With harmonic transition-state theory on RPBE//rev-vdW-DF2, we obtain for the reaction HCOOH* → HCO* + OH* on Ru(0001) precovered with 1.3 hfac per nm² (1.59 nm² cell, hfac: hexafluoroacetylacetonate) (remark: any barrier to entering the layer is left out) a common logarithm of the reaction probability per surface collision from the gas phase at 300 °C, layer blocking not included of -8.3.
With harmonic transition-state theory on RPBE//rev-vdW-DF2, we obtain for the decomposition of surface-bound MoI4 to surface-bound MoI3 and I on Mo(110) with 10.7 coadsorbed O atoms per nm² (1.12 nm² cell) (remark: the layer has a lower arrangement that the search missed; the saddle has no imaginary mode on a rigid slab; the layer rearranges into a higher form than its reference, and a lower one may exist; may be too fast, as any rise to the separated fragments isn't counted) a common logarithm of the reaction probability per surface collision from the gas phase at 300 °C, layer blocking not included of -9.8.
With harmonic transition-state theory on rev-vdW-DF2, we obtain for the reaction CH3CH2OH* → CH3CH2O* + H* on Ir(111) precovered with 7.8 CO per nm² (1.03 nm² cell) (remark: this method missed its lab check on clean surfaces' barriers; the layer rearranges into a higher form than its reference, and a lower one may exist; any barrier to entering the layer is left out) a common logarithm of the reaction probability per surface collision from the gas phase at 300 °C, layer blocking not included of -5.2.